We ran r2SCAN on KIr(SO4)2 in C2/m and found that its V/N is 13.6 A^3/atom.
When Mo3Re in R-3m is calculated with r2SCAN, the V/N is 15.4 A^3/atom.
We ran r2SCAN+rVV10 on Lu(IO3)(OH)2 in P1 and found that its V/N is 11.7 A^3/atom.
When Sc3Be2Si2As in P-6m2 is calculated with r2SCAN+rVV10, the V/N is 16.4 A^3/atom.